ZrTaSn intermetallic [P4/nmm, tetragonal] was studied in r²SCAN, where its resistivity–mean free path product along the worst axis equals 30.1 ×10⁻¹⁶ Ω m².
Cr1 S2 Sb1 [Pc, monoclinic] was studied in r2SCAN+rVV10, where its resistivity–mean free path product along the worst axis equals 729 ×10⁻¹⁶ Ω m².
Sc2MgPt4Al [P4/mmm] was studied in r²SCAN, where its resistivity–mean free path product along the worst axis equals 62.9 ×10⁻¹⁶ Ω m².
Within r²SCAN, yttrium magnesium hafnium nitride (Y₂MgHfN) [P4/mmm, tetragonal] is found to have a resistivity–mean free path product along the worst axis of 15.8 ×10⁻¹⁶ Ω m².
Ta4Mo3Mn [P4/mmm] was studied in r²SCAN, where its resistivity–mean free path product along the worst axis equals 13.5 ×10⁻¹⁶ Ω m².
Within r²SCAN, TaReSi [Ima2] is found to have a resistivity–mean free path product along the worst axis of 64.9 ×10⁻¹⁶ Ω m².
MnSAt [Pmmn] was studied in r2SCAN+rVV10, where its resistivity–mean free path product along the worst axis equals 505 ×10⁻¹⁶ Ω m².
MnRh₆Al₅ intermetallic [Cmmm, orthorhombic] was studied in r²SCAN, where its resistivity–mean free path product along the worst axis equals 28.9 ×10⁻¹⁶ Ω m² and its spin polarization of the current equals 15 %.